r2SCAN predicts that wurtzite AlN with Ca on 16.7% of the cation sites and Si on 16.7% of the cation sites ((0001) film at 0% biaxial strain, one quasi-random Al32Ca8Si8N48 cell, single domain) (remark: not checked against measurements) has a piezoelectric constant e33 of 0.86 C/m², a piezoelectric constant e31 of -0.58 C/m², a piezoelectric constant e15 of -0.34 C/m² and a piezoelectric constant e31,f of a clamped film of -0.87 C/m².